| crystal | symmetry | system | functional | result | expt. |
|---|---|---|---|---|---|
| Ta2O5 | #65 | - | LDA (VWN) | calculated energy band gap 2.1 eV | Ta2O5 (phase not stated): band gap 4.0 eV |
| LaHfNO2 | Pmma | - | PBE | ΔH_f -2.8 eV/atom | - |
| Ru2Ni | #225 | - | revPBE | volume 15 Å3/atom | - |
| SiO2 | P6222 | +1% uniaxial strain along [0001] | CHGNet 0.3.0 (machine-learned potential) | lowest zone-center optical phonon frequency (negative if imaginary) 14.49 1/cm | - |